| compound | space group | method | formation energy per atom [eV per atom] |
|---|---|---|---|
| Cs2MgBrClI2 | No. 71 | DFT-r2SCAN | -1.94 |